r2SCAN meta-GGA run on orthorhombic tungsten monoboride (WB) (Pnma), (102) facet finished: surface energy γ = 2.69 J m-2
r2SCAN meta-GGA run on Ti2Ru4SnSi (P4/mmm), (001) surface (remark: may be polar) finished: surface energy γ = 2.60 J m-2
GGA-PBEsol run on LaNiZn (P-62m), (21-31) surface, no spin finished: surface energy γ = 1.17 J m-2
r2SCAN meta-GGA run on orthorhombic B8Ho2OsSc (140) (Pmc21) finished: surface energy γ = 2.27 J m-2